Crystal & Case & Theory & Remark & Fermi-contact term A$_{iso}$ for Si-29, atom of highest spin density, q = 0 [MHz] \\
\hline
nitrided SiO$_{2}$ on Si(001) & Si dangling bond (backed by three Si, a model of the Pb1 centre) near the interface, depth in Si = 0.6 Å, relative to interface 2 & HSE06 & one site in one model; this method missed its lab check & -315.8 \\